Simulation summary

According to SevenNet-0 (machine-learned potential), a sheet of SbGaSe2Te (space group No. 160) (2 layers) (remark: doubtful: it includes the strain energy of another functional's geometry) has an energy of cleavage of -0.16 J m⁻². According to PET-OMat-S+D3(BJ) (machine-learned potential), a sheet of W2MoS5Se (space group No. 8) (1 layer) has an energy of cleavage of 0.51 J m⁻². According to r2SCAN+rVV10, a sheet of WMoO6 (space group Pmn21) (2 layers) has an energy of cleavage of 0.42 J m⁻². At the r2SCAN+rVV10 level, a sheet of Bi3SbTe6 (space group No. 6) (3 layers) shows an energy of cleavage of 0.29 J m⁻².